DFT results

When AuAg2TlF8 (space group P-1, triclinic) is calculated with HSE06, the calculated energy band gap is 2.35 eV.

We ran HSE06 on Na2C6O6S2Cl4·2H2O (space group P21/c) and found that its calculated energy band gap is 3.88 eV.

We ran HSE06 on Y2Cu2O5 (space group Pnma) and found that its calculated energy band gap is 2.38 eV.

We ran HSE06 on C9H18N2O3S (space group P-1, triclinic) and found that its calculated energy band gap is 5.88 eV.